First-principles data

- TiPt2Se6 (space group P-3m1), +1.2% biaxial strain parallel to (0001): PBE+D3(BJ) theoretical band gap 0.00 eV
- Sr2Mn2ZnPb3 (space group I4mm): PBE theoretical band gap 0.00 eV
- CSiO4 (space group Cmmm): HSE03 theoretical band gap 3.05 eV
- CaAu2Si2 (space group I4/mmm), at 6 GPa: PBE theoretical band gap 0.00 eV